| Crystal | Symmetry | System | Theory | Remark | Result |
|---|---|---|---|---|---|
| Co2PdSb4Ti8 | C2, #5 | - | DFT-r2SCAN | - | cell parameter a 11.45 Å; unit-cell parameter b 10.34 Å; c-axis lattice parameter 4.926 Å |
| ordered Mg0.5Zn0.5S | Pnma, #62 | (0 0 1) surface plane, 13.7 Å film | DFT (LDA) | doubtful: it includes the strain energy of another functional's geometry | surface formation energy 0.59 J m⁻² |
| Mo2ReTi5 | Pmm2, #25 | - | DFT-PBEsol | - | polycrystalline P-wave velocity 5.292 km s⁻¹; transverse wave speed cT in a polycrystalline solid 2.456 km s⁻¹; Debye temperature derived from elastic moduli 329.1 K |
| CdMg2Te4Zn | R3m, #160 | (11-20) surface plane, 4.5 Å film | HISS | - | VBM depth below vacuum 6.46 eV |
| InS4Sc2 | I41/amd, #141 | neutral indium vacancy, 28-atom cell, from the pure elements | DFT-HSE06 | doubtful: it includes the strain energy of another functional's geometry | formation enthalpy -1.18 eV |
| Al8B15GaP24 | P3m1, #156 | - | DFT-PBEsol | - | density of states within about 0.4 eV of the Fermi energy 0.077 states/eV per atom |
| TiZnGa | P63/mmc | (11-20) surface, 8.4 Å film | mBEEF | doubtful: it includes the strain energy of another functional's geometry | surface formation energy 1.52 J m⁻² |
| AgGe2Ir | Pmn21, #31 | (1 0 0) surface plane, 7.4 Å film | MACE-MPA-0 (machine-learned potential) | - | surface formation energy 0.71 J m⁻² |
| Y8Te | P-62m | Lu substituting for Y (12-fold site), 1 in 24 | DFT-r2SCAN | - | energy of substitution 0.13 eV |
| BiSbSe5Sn2 | Cm, #8 | (0 1 0) surface plane, 11.7 Å film | DFT-r2SCAN | - | surface formation energy 0.10 J m⁻² |
| AlGaIn6N8 | Pm, #6 | neutral nitrogen vacancy (site 8 of 8), 32-atom cell | DFT-HSE06 | doubtful: the moment doesn't fit the electron count, so bands are partly filled on this k-mesh | calculated maximum bandgap in the neighbourhood of the Fermi energy 1.390 eV; calculated energy gap between occupied and unoccupied states 0.000 eV; net μ_spin per cell 0.750 μ_B; highest spin magnetic moment among all atomic sites 0.096 μ_B |
| InPbRh3S2 | R-3m, #166 | - | DFT-r2SCAN | - | density of states within about 0.4 eV of the Fermi energy 0.302 states/eV per atom |
| Hf2FeIn | P4/mmm | - | WC | - | calculated electronic band gap 0.00 eV |
| Zr2RhAu6 | C2/m | (100) surface, 12.0 Å film | TASK | - | work function 4.03 eV |
| Ti2MoNi | P4/mmm | - | DFT-PBEsol | - | density of states within about 0.2 eV of the Fermi energy 0.924 states/eV per atom; Voigt–Reuss–Hill shear modulus 50.33 GPa; aggregate Young's modulus Y (VRH) 137.8 GPa; stiffness matrix element C11 256.7 GPa; stiffness matrix element C12 164.8 GPa; stiffness matrix element C13 112.1 GPa |
| PdCuZnAl | P4mm | (110) surface, 8.6 Å film | TASK | - | calculated electronic band gap 0.00 eV |